DFT results

- (NH4)3Zr2(SO4)F9·2H2O in No. 12: r²SCAN+rVV10 minimum hydrogen–oxygen bond distance d_min 0.98 Å, minimum nitrogen–hydrogen bond distance d_min 1.02 Å, minimum sulfur–oxygen bond distance d_min 1.48 Å, minimum hydrogen–fluorine bond distance d_min 1.79 Å, minimum zirconium–fluorine bond distance d_min 1.97 Å
- AgIn12Sn6 in No. 148, 119Sn Mössbauer effect: DFT (r2SCAN) isomer shift (IS) at the Sn site relative to CaSnO3 or SnO2 2.84 mm/s, Sn Mössbauer ΔEQ -0.23 mm/s, electric field gradient (EFG) Vzz at tin nuclei 2.73 ×10²¹ V/m², (Vxx − Vyy)/Vzz at the Sn site 0.45
- MgZnPdF6 in No. 163: DFT (r2SCAN) modulus of rigidity (G) 37.3 GPa, Young's modulus E 99.3 GPa, negative ratio of transverse to axial strain 0.33, calculated density 4.77 g/cm^3, incompressibility K 94.7 GPa, elastic anisotropy index Aᵁ 0.90
- LiAcPt2Si2 in P-3m1: DFT (r2SCAN) 400–700 nm absorption cross section per volume of a sphere in water in the small-particle limit 22 μm²/μm³, 700–1350 nm absorption cross section per volume of a sphere in water in the small-particle limit 7.8 μm²/μm³
- Ba2ZrS4 in No. 11: r²SCAN+rVV10 minimum zirconium–sulfur bond distance d_min 2.38 Å, minimum barium–sulfur bond distance d_min 3.14 Å
- Ra2YBiO6 in Fm-3m: r²SCAN+SOC energy separation of the spin-split valence bands 0.00 meV, VB spin-splitting coefficient α 0.00 eV Å, SOC-induced conduction-band spin splitting 0.00 meV, spin-splitting parameter α of the conduction band 0.00 eV Å
- Sm2Pd2Pb in No. 127: DFT (r2SCAN) Sm 5d orbital occupancy per atom 2.1, mean energy of the filled samarium 5d states measured from the Fermi level -2.47 eV, Pd 4d orbital occupancy per atom 9.3, mean energy of the filled palladium 4d states measured from the Fermi level -3.35 eV, Pb 6s orbital occupancy per atom 1.6, mean energy of the filled lead 6s states measured from the Fermi level -8.89 eV
- CaInGaBi in No. 47: r²SCAN+rVV10 imaginary part of the dielectric constant due to interband transitions at 3 eV 9.3, imaginary part of the dielectric constant due to interband transitions at 5 eV 4.7
- Mn2VO5 in No. 15: r²SCAN+U mean Bader effective charge QB of Mn 1.74 e, mean Bader effective charge QB of V 2.29 e, mean Bader effective charge QB of O -1.15 e
- Pd3BiAs in No. 71: hybrid DFT (HSE06) calculated bandgap 0.00 eV
- Mg2MoPd9 in P4/mmm: DFT (r2SCAN) width of the hyperbolic frequency range 0.00 eV, avg. Im ε_inter for λ from 800 to 2500 nm 55
- layered perovskite Sr2VO4: r²SCAN+U electric field gradient (EFG) Vzz at strontium nuclei -4.23 ×10²¹ V/m², (Vxx − Vyy)/Vzz at the Sr site 0.00, magnitude of e²qQ/h at the Sr site 31.2 MHz, highest Sr NQR frequency 5.20 MHz, electric field gradient (EFG) Vzz at vanadium nuclei 5.77 ×10²¹ V/m², (Vxx − Vyy)/Vzz at the V site 0.00
- Rb2TlScF6 in No. 148: r²SCAN shifted to the HSE06 gap static index of refraction (electronic only) 1.56, high-frequency dielectric constant 2.45, n(589 nm) 1.58, long-wavelength birefringence 0.002, birefringence Δn at 589 nm 0.004, Abbe number 45
- Li3NpV2S6 in No. 12: hybrid DFT (HSE06) calculated minimum direct band gap 1.41 eV
- C7H9FO2 in No. 15: r²SCAN+rVV10 electric field gradient (EFG) Vzz at fluorine nuclei 28.3 ×10²¹ V/m², (Vxx − Vyy)/Vzz at the F site 0.01
- CaAu2 in No. 191: DFT (r2SCAN) bare plasma frequency ωpl 5.90 eV, root-mean-square Fermi velocity 9.94 ×10⁵ m/s, ρλ 14.4 ×10⁻¹⁶ Ω m², lowest Drude plasma frequency 4.74 eV, plasma frequency along the direction where it is highest 6.40 eV, resistivity–mean free path product along the best axis 12.3 ×10⁻¹⁶ Ω m²